We ran HSE06 on Na₂AgTl₃S₆ [C2/m] (+1.5% (001) biaxial strain) and found that its distance from Na to its farthest first-shell neighbor is 2.969 Å and its out-of-plane strain normal to (001) is -1.067 %.
We ran HSE06 on LaPtPb2Si [I4mm] (+2.4% uniaxial strain along [110], other dimensions held) and found that its near-Fermi-level density of states (DOS, window half-width ≈ 0.2 eV) is 0.267 states/eV per atom.
We ran GLLB-SC on wurtzite ZnSe [P6₃mc] (uniaxial strain ∥ [112̄0]: -3%) and found that its directionally averaged hole effective mass (harmonic mean) is 0.328 m_e. As measured, unstrained ZnSe (phase not stated) has a hole mass of 0.6 m_e (300 K, zincblende and wurtzite not distinguished).
When MoGa [I4₁/amd] (cell parameters taken from CrGa) is calculated with r2SCAN, the near-Fermi-level density of states (DOS, window half-width ≈ 0.4 eV) is 0.629 states/eV per atom.